YZn2Sn [#123] | DFT-r2SCAN | plasma frequency: 5.66 eV | Fermi-surface rms average of vF: 9.51 ×10⁵ m/s | ρλ: 15.0 ×10⁻¹⁶ Ω m² | ωp,min: 5.65 eV | ωp,max: 5.67 eV | best-axis ρλ: 14.8 ×10⁻¹⁶ Ω m²
CsCeS2 [#194] | r²SCAN+rVV10 | net magnetic moment μ: 0.25 μ_B/atom